First-principles data

## CuAuTa2Se5 (#156)
r2SCAN+rVV10 results
energy of formation: -0.55 eV/atom

## PdTaBO6 (#14)
r2SCAN meta-GGA results
energy of formation: -2.01 eV/atom

## Sr2YAlO5 (#57)
r2SCAN+rVV10 results
energy of formation: -3.43 eV/atom

## CaCoCrWSe6 (#1)
r2SCAN meta-GGA results
energy of formation: -0.83 eV/atom